Calculated properties

monoclinic ordered Sc0.5In0.5N (C2/m), +1% biaxial strain in the (001) plane | GGA-PBEsol | largest In–ligand distance in the first coordination shell 2.349 Å | strain perpendicular to the (001) plane -0.605 %